First-principles data

| Compound | Case | Method | Remark | Average H–O ICOHP of added H bonded to 1 O [eV] | Mean H-O bond order (ICOBI) for added H bonded to 1 O |
|---|---|---|---|---|---|
| initially clean Cu₂O(111) with 0.8 adsorbed HCl molecules per nm² | 1.24 nm² surface cell | r²SCAN+rVV10 | a rebuilt layer, which a real surface needn't reach; from a provisional projection; its electronic state is in doubt | -9.34 | 0.80 |